First-principles data

At the GGA-PBEsol level, ScMoB₂ (Amm2, orthorhombic) (remark: without LO-TO splitting) shows a top zone-centre optical mode of 743 1/cm.
According to r²SCAN, Mg₂PbGeN₄ (Pmn2₁, orthorhombic) (keeping the Mg₂SnGeN₄ lattice) (remark: without LO-TO splitting) has a top zone-centre optical mode of 750 1/cm.
At the r²SCAN level, Mg₂CdSe₂Te (Cmc2₁, orthorhombic) (uniaxial strain ∥ [100]: -2%) (remark: without LO-TO splitting) shows a top zone-centre optical mode of 291 1/cm.
At the r²SCAN level, LiCu2SbS4 (I-42m) (remark: without LO-TO splitting) shows a top zone-centre optical mode of 387 1/cm.
According to PET-OMat-S (machine-learned potential), Hf₂Zn₂Sn (Cmmm, orthorhombic) (remark: without LO-TO splitting) has a top zone-centre optical mode of 236 1/cm.
At the GGA-PBEsol level, famatinite-type Cu₃AsSe₄ (applied [110]–[001] shear of +1.5%) (remark: without LO-TO splitting) shows a top zone-centre optical mode of 224 1/cm.
At the PET-OMAD-S (machine-learned potential) level, ScV₅ (Cmmm, orthorhombic) (keeping the ScMo₅ lattice) (remark: without LO-TO splitting) shows a top zone-centre optical mode of 231 1/cm.
At the r²SCAN level, K₂BaSrSb₂ (P-4m2, tetragonal) (remark: without LO-TO splitting) shows a top zone-centre optical mode of 139 1/cm.
According to r2SCAN+D4, Cs₃KLi₂P₂ (Pm, monoclinic) (applied [001]–[010] shear of +3.38%) (remark: without LO-TO splitting) has a top zone-centre optical mode of 521 1/cm.
At the SevenNet-0 (machine-learned potential) level, K₄SiGeP₄ (I222, orthorhombic) (remark: without LO-TO splitting) shows a top zone-centre optical mode of 409 1/cm.
At the PET-OMat-S (machine-learned potential) level, TaAgAl (P4/nmm, tetragonal) (remark: without LO-TO splitting) shows a top zone-centre optical mode of 252 1/cm.
According to r²SCAN, BiCrO₃ (R-3c, rhombohedral) (remark: not the ground state; without LO-TO splitting) has a top zone-centre optical mode of 691 1/cm.
According to HSE, Mg₃MoP₄ (Pmn2₁, orthorhombic) (remark: without LO-TO splitting) has a top zone-centre optical mode of 436 1/cm.
According to r²SCAN, ZrPdAuSn (F-43m, cubic) (remark: without LO-TO splitting) has a top zone-centre optical mode of 141 1/cm.
At the BEEF-vdW level, 2H-VSe2 (P63/mmc) (remark: without LO-TO splitting) shows a top zone-centre optical mode of 338 1/cm.
According to SevenNet-l3i5 (machine-learned potential), CdHfAs2 (R-3m) (on the lattice of MgHfAs2) (remark: without LO-TO splitting) has a top zone-centre optical mode of 210 1/cm.